Calculated properties

amorphous SiO2 with 4.1 OH per nm², reaction O-H* + Ru(EtCp)2 → O-Ru(EtCp)* + EtCpH (Ru(EtCp)2 = bis(ethylcyclopentadienyl)ruthenium) at a full inhibitor layer of acetylacetone (enol) (bound by Hacac → C5H7O2* + H*; 0.7 per nm²), 1.45 nm² cell, gas at 10 Pa by transition-state theory on r2SCAN+rVV10 (remark: not checked against measurements; one patch of a glass that a learned potential made; the slab has a lower form; with estimated vibrations) -> 250 °C desorption rate constant of the gaseous product, as log10(k/s⁻¹) 0.6, base-10 logarithm of the reactive sticking coefficient, 250 °C -18.2
fluorine-functionalized amorphous HfO2 at a coverage of 6.7 F/nm², reaction C4H9S* → C4H8 + S* + H* at a full inhibitor layer of butanethiol (bound by BuSH + F* → C4H9S* + HF; 4.2 per nm²), cell footprint 1.19 nm² by transition-state theory on r2SCAN+rVV10 (remark: this method missed its lab check on layers' densities and losses; one patch of a glass that a learned potential made; the slab has a lower form) -> 250 °C desorption rate constant of the gaseous product, as log10(k/s⁻¹) 12.4